Computed values

When the reaction Si-H* + RuCpEt(CO)2 → Si-Et* + RuH(C5H5)(CO)2 (RuCpEt(CO)2 = dicarbonyl(cyclopentadienyl)(ethyl)ruthenium) on Si(100) (2×1) reconstructed surface with every dimer atom capped by one H (slab cell with a surface area of 1.18 nm²) is calculated with HSE06-D3(BJ)//r²SCAN+rVV10 (remark: not checked against measurements), the E(adsorbed products) − E(separated reactants) is -1.43 eV, the ΔE$_{rxn}$ (separated reactants → separated products) is -0.87 eV and the desorption energy of the gaseous by-product is 0.56 eV.
We ran HISS on N on O's site with added F near the interface of amorphous Al2O3 on amorphous InGaZnO4 (2.5 Å into the amorphous InGaZnO4 from interface 1) (remark: one site in one model; includes a wider rearrangement of the stack; its depth differs with its charge; not checked against measurements) and found that its E$_{bind}$ of F (isolated-atom reference, positive = stable against loss of the atom), E$_{F}$ at the amorphous InGaZnO$_{4}$ VBM is 1.19 eV and its binding energy E$_{b}$ referenced to an isolated F atom, positive for a bound state, for the Fermi level at the middle of the amorphous InGaZnO$_{4}$ band gap is 3.03 eV.
We ran HSE06 ΔSCF on r²SCAN geometries on a Ga atom (neighbours O at 1.90, 1.92, 2.04 and 2.05 Å; H at 1.55 Å; nearest metal In at 2.93 Å; 1.55 Å from the defect) at interstitial H (charge -1; as H on metal; nearest metals Ga at 1.5 Å, Zn at 2.7 Å, Ga at 2.8 Å, Ga at 3.0 Å and In at 3.0 Å) in underdense amorphous InGaZnO$_{4}$ of density 5.24 g/cm³ (remark: not checked against measurements; a learned potential made the glass; usually not the lowest form at this charge; without the cell's charged background, about 0.2 eV higher per unit of positive charge) and found that its ΔBE(Ga 2p) relative to the Ga mean in the defect-free film is 0.07 eV.
We ran r²SCAN+rVV10 on BaTiO$_{3}$ (perovskite, 8 f.u. cell, 7 Ca in place of Ba) (one special quasirandom structure relaxed to zero stress, space group Pm, pseudocubic a ≤ b ≤ c) (remark: not checked against measurements) and found that its unit-cell edge length a is 3.825 angstrom, its unit cell parameter b is 3.857 angstrom, its c is 3.872 angstrom, its formula unit volume V$_{fu}$ is 57.12 Å^3, its avg. ∠M–X–M (X = anion linking MX₆ octahedra) is 157.1 degrees and its largest absolute difference between a cell angle and 90° is 0.2 degrees.
When aqueous [Zn(NH3)(H2O)5]²⁺ (octahedral, singlet) is calculated with B3LYP-D4/C-PCM with no outer waters, the bond distance d(O–H) for the H with the most positive atomic charge is 0.971 angstrom, the zero-point energy (ZPE) is 418.0 kJ mol⁻¹ and the number of atoms coordinated to Zn is 6.
When Hg on Hf's site in monoclinic HfO2 (space group P21/c) (net spin 1 μB at charge -3 and 0 μB at charge -4, in a metastable form at charge -4) is calculated with r2SCAN meta-GGA (remark: one charge is never the lowest (negative U); one vibration describes it poorly; the host also self-traps holes; such barriers missed their lab check, and real ones can be far lower), the classical hole capture barrier at charge -4 from the configuration coordinate diagram is 2.26 eV.
When the reaction CF3C(O)2CHC(CF3)O* → hfac* + O* on Ir(211) (hfac: hexafluoroacetylacetonate) is calculated with harmonic transition-state theory on r²SCAN+rVV10//rev-vdW-DF2 (remark: the same calculation in rev-vdW-DF2 missed its lab check on barriers), the log10 of the rate constant of the forward reaction in s⁻¹ at 200 °C is 3.2, the log10 of the rate constant of the forward reaction in s⁻¹ at 300 °C is 5.0, the log10 of the rate constant of the forward reaction in s⁻¹ at 400 °C is 6.2 and the log10 of the site-normalized backward rate constant in s⁻¹ at unit coverages, 300 °C is -5.1.
We ran r²SCAN molecular dynamics on one impact of a neutral 25 eV He atom on W(100) without adsorbates (incident along the normal, on a line that passes 0.19 Å from W 1.5 Å below the top and 0.21 Å from W 4.7 Å below the top, slab at 0 K, depths below the host's highest atom, negative above it) (remark: one trajectory, not a mean) and found that its projectile depth after 0.4 fs is -2.82 angstrom, its projectile depth after 2.3 fs is -2.17 angstrom, its projectile depth after 4.1 fs is -1.52 angstrom, its projectile depth after 6.1 fs is -0.87 angstrom, its projectile depth after 8.1 fs is -0.23 angstrom and its projectile depth after 10.3 fs is 0.41 angstrom.
We ran r2SCAN meta-GGA on an unsupported (0001) film with a thickness of 1.07 nm, made of hexagonal Ru (space group P6$_{3}$/mmc) (5 atomic planes, ordered array of 7.9 F adatoms per nm² on the upper surface) (remark: this method missed its lab check on elements' work functions) and found that its average work function of the top and bottom surfaces is 5.66 eV.
We ran rev-vdW-DF2 on the surface reaction CH$_{3}$NH(a) → CH$_{3}$(a) + NH(a) on NiSi(010) terminated by both Ni and Si atoms (cell with b < a < c) and found that its d$_{TS}$(C-N), breaking bond is 2.10 angstrom, its absolute value of the transition-state imaginary frequency, frozen slab is 540 cm-1, its q$_{Bader}$(ads) at the TS is -1.19 e and its zero-point energy correction to the forward activation energy is -0.16 eV.
When an N atom (in C4H14HfN3; bonded to 2 H and Hf; accepting an H bond from O) of the adsorbed product of the step O-Hf(C5H5)(NMe2)2* + NH3 → O-Hf(NH2)(NMe2)2* + CpH (earlier: HfCp(NMe2)3 binds at O-H and loses NMe2 as HNMe2) on hydroxylated α-cristobalite SiO$_{2}$(101) (single silanols, 4.9 OH/nm²) (adsorption density 0.61 nm⁻²) is calculated with HSE06 ΔSCF on r²SCAN+rVV10 geometries (remark: its lab check passed, but had no case like this; the product may have lower forms), the nitrogen 1s ionisation energy referred to the adsorbate-free surface's vacuum level after calibration against a single measured line is 403.46 eV.
When substitutional H on the S site in freestanding 2H-WS$_{2}$ monolayer is calculated with rev-vdW-DF2, the favored charge state with the Fermi energy at the gap centre is 0.00 e.
We ran r²SCAN + a Boltzmann-Landauer line model on a polycrystalline C11b WSi2 interconnect line with a 1 nm nonconducting liner (trench twice as deep as wide, 295 K, diffuse walls, grain length three times the conductor's width) (remark: not checked against measurements; some of the line model's inputs missed their lab checks; the grain boundaries' resistance may depend on the cell; the grain boundaries' resistance may not be converged; another form of a grain boundary would change it) and found that its resistance per length, 12 nm wide trench is 4750 Ω/μm.
We ran scalar-relativistic ωB97M-V on an isolated pair of neutral Al and Zn atoms (lowest electronic state found, relative to the separate atoms) (remark: not checked against measurements) and found that its V(r = 1.8 Å) is 2.874 eV, its V(r = 2 Å) is 1.098 eV, its V(r = 2.2 Å) is 0.249 eV and its V(r = 2.4 Å) is -0.118 eV.
When the reaction MoF5* + SiCl3* → MoF4* + SiCl3F* on Si-terminated Mo3Si(110) is calculated with optB88-vdW//rev-vdW-DF2 (remark: the same calculation in rev-vdW-DF2 missed its lab check; further bonds break past the saddle), the reaction barrier referenced to the separately adsorbed reactants is 0.82 eV.
When the gas-phase dissociative electron attachment e⁻ + 2-C4F6 → CF3CC⁻ + CF3 (parent molecule: hexafluoro-2-butyne) is calculated with PBE0-D3(BJ)//ωB97X-D3(BJ) (remark: not checked against measurements), the thermochemical reaction threshold ΔE(0 K) is 1.33 eV.
We ran ωB97M-V//PBE0-D3(BJ) on gaseous Mo(OiPr)5 and found that its electronic ground-state spin multiplicity is 2.
We ran ωB97M-V without VV10//ωB97X-D3(BJ) on gaseous HfCp2(NH2)2 (name: diamidobis(cyclopentadienyl)hafnium) and found that its total dipole moment is 0.46 D.
When the reaction WF6 → WF5* + F* (with further changes of bonds) on disordered RuO2 layer on Ru(0001), with 3.8 OH per nm² (a model of ruthenium's native oxide) (1.57 nm² cell) is calculated with r²SCAN+rVV10 (remark: this method missed its lab check on barriers; includes a rearrangement of the surface; one patch of a glass that a learned potential made), the activation barrier from the adsorbed state is 0.72 eV.
When the gas-phase dissociative ionization e⁻ + Cu(NH3) → Cu⁺ + NH3 + 2 e⁻ is calculated with PBE0-D3(BJ)//ωB97X-D3(BJ) (remark: not checked against measurements), the thermochemical reaction threshold ΔE(0 K) is 8.51 eV.
When a Cl atom (bonded to 3 Mo of the surface; one of 3 alike) of the adsorbed product of the step TiCl2* → TiCl* + Cl* (earlier: TiCl4 dissociates at its bond to Cl, then the fragment gives Cl to the face) on uncovered (110) face of molybdenum (adsorption density 0.89 nm⁻²) is calculated with r²SCAN+rVV10 (remark: the product may have lower forms), the length of the shortest bond from chlorine to surface molybdenum is 2.51 angstrom, the max. Cl-Mo bond length (adsorbate-substrate) is 2.59 angstrom and the z − z(top heavy atom of the adsorbate-free surface) is 2.0 angstrom.
When a nearest-neighbor V$_\text{Hf}$–W$_\text{Hf}$ pair in monoclinic HfZrO$_{4}$ (hafnium zirconium oxide) (space group Pc) (chemically ordered alloy, most stable configuration at every charge state) is calculated with HSE06 hybrid DFT (remark: not checked against measurements), the defect relaxation volume in charge state -2 at E$_{F}$ = E$_{VBM}$ is 4.0 Å^3, the relaxation volume of the defect with charge -2, electron chemical potential at the CBM is 0.5 Å^3, the slope of defect formation energy vs. (001) biaxial tensile strain, charge state -2, Fermi level at VBM is -41 meV/% and the strain derivative of the defect formation energy under uniaxial tension along [100], charge state -2, Fermi level at the VBM is 10 meV/%.
When the polar Pca2₁ phase of HfO$_{2}$ with 6.25 cat.% Ca and 6.25 cat.% Mo (unstressed, a single quasi-random Hf$_{28}$Ca$_{2}$Mo$_{2}$O$_{64}$ supercell, uniform P reversal in which polar and spacer layers trade places) is calculated with r²SCAN+rVV10 (remark: another path to the same state is lower), the volume per cation site at the transition state is 35.33 Å^3 and the computed band gap E$_{g}$ (at the transition state) is 2.57 eV.
When the Σ25 (430)[001] symmetric tilt grain boundary in fcc Ag is calculated with r²SCAN + Landauer transport (remark: this method missed its lab check), the area-normalized resistance is 0.0893 fΩ m², the mean reflection coefficient for electrons is 7.46 % and the area-normalised Landauer conductance, G/A is 0.8356 ×10¹⁵ S/m².
We ran r2SCAN meta-GGA on a Zn atom (bonded to 5 O; 3.46 Å from the defect) at interstitial H (charge +1; as a hydroxyl; nearest metals Zn at 2.5 Å, Zn at 2.6 Å, Zn at 2.6 Å, Zn at 2.9 Å and Zn at 3.0 Å) in amorphous multicomponent oxide with In, Ga and Zn cations in a mole ratio of 1:1:2 (remark: such values missed their lab check; a learned potential made the glass; includes a lasting rearrangement of the glass) and found that its ⁶⁷Zn NQCC (C_Q) is 17.9 MHz and its η (EFG) is 0.46.
When an O atom (neighbours In at 2.06 Å (which has 5 O), In at 2.16 Å (5 O), In at 2.32 Å (6 O); 2.36 Å from the defect) at an O vacancy (charge +2; the missing O was bonded to 4 In; nearest metals In at 2.1 Å, In at 2.2 Å, In at 2.4 Å, In at 2.8 Å and In at 3.6 Å) in amorphous In-Zn mixed oxide with a molar In-to-Zn ratio of 5:1 is calculated with r2SCAN meta-GGA (remark: not checked against measurements; a learned potential made the glass; without the cell's charged background, about 0.2 eV higher per unit of positive charge; with the core hole its sign may differ), the initial-state ΔBE(O 1s) vs. the O mean in the defect-free film is 0.02 eV and the O 1s binding energy shift without final-state effects, relative to the same atom in the absence of the defect is 0.39 eV.
When dissociative ionization of gas-phase OsH$_{3}$ by electron impact to give OsH$_{2}$⁺ + H + 2e⁻ is calculated with ωB97M-V//ωB97X-D3(BJ) (remark: not checked against measurements), the thermochemical reaction threshold ΔE(0 K) is 11.30 eV.
We ran r²SCAN+rVV10 on titanium-doped Hf$_{0.5}$Zr$_{0.5}$O$_{2}$ in the polar Pca2_1 phase, Ti on 6.25% of cation sites ((001) layer under equibiaxial strain of +2%, one Hf$_{15}$Zr$_{15}$Ti$_{2}$O$_{64}$ special quasi-random cell, domain-wall-free switching with interchange of spacer and polar sublayers) (remark: not checked against measurements) and found that its E$_{reversed}$ − E$_{initial}$ (dopants fixed in place) is -0.2 meV per formula unit and its P$_{s}$ = ΔP/2 along the c axis is 42.6 μC cm⁻².
When the polar Pca2₁ phase of Hf$_{0.5}$Zr$_{0.5}$O$_{2}$ with 12.5 cat.% Y and 12.5 cat.% Ta (fully relaxed Hf$_{12}$Zr$_{12}$Y$_{4}$Ta$_{4}$O$_{64}$ supercell, one special quasi-random structure) is calculated with r²SCAN+rVV10, the mean static dielectric constant at fixed strain is 24.1, the static relative permittivity ε$_{r}$ along the long axis a at constant strain is 21.0, the clamped static relative permittivity along b is 26.2 and the static relative permittivity ε$_{r}$ along the polar c-axis at constant strain is 25.1.
When SiC (space group F-43m) (in shear on (111) along [11-2], other stresses relaxed) is calculated with r2SCAN meta-GGA, the Cauchy shear stress at 42% shear strain is 33.0 GPa, the Cauchy shear stress at 45.5% shear strain is 33.1 GPa, the Cauchy shear stress at 49% shear strain is 32.6 GPa and the Cauchy shear stress at 52.5% shear strain is 29.4 GPa.
We ran HSE06 (relaxed in HSE06) on a substitutional chlorine impurity (Cl_O) in amorphous In-Ga-Zn-O of composition In:Ga:Zn = 1:2:1 (O site with initial bond lengths O–Ga = 1.84 and 1.93 Å, O–In = 2.10 Å, O–Zn = 2.30 Å) (remark: a learned potential made the glass; not checked against measurements; one site in one model; includes a lasting rearrangement of the glass) and found that its reaction energy E$_{r}$ for occupying the vacant O site from ½Cl$_{2}$ (charge state going from 0 to +1, electron chemical potential at the CBM, negative if downhill) is -0.84 eV and its reaction energy E$_{r}$ for occupying the vacant O site from ½Cl$_{2}$ (charge state going from +2 to +1, electron chemical potential at the CBM, negative if downhill) is -1.64 eV.
We ran HSE06 (partly with r²SCAN force constants) + T-matrix and Boltzmann transport on the point defect S$_\text{O}$ in bixbyite In$_{2}$O$_{3}$ (neutral charge state) (remark: the same calculation in r2SCAN missed its lab check) and found that its k$_{L}$ (300 K, defect conc. 1e17 cm⁻³) is 12.8 W/m·K, its lattice component of the thermal conductivity at room temperature with 1 × 10¹⁸ defects per cm³ is 12.7 W/m·K, its phononic thermal conductivity at room temperature with 1 × 10¹⁹ defects per cubic centimetre is 12.6 W/m·K, its lattice thermal conductivity (LTC) with 1 × 10^20 defects/cm^3 at room temperature is 11.6 W/m·K and its lattice thermal conductivity at room temperature for a defect concentration of 1 × 10²¹ cm⁻³ is 8.12 W/m·K.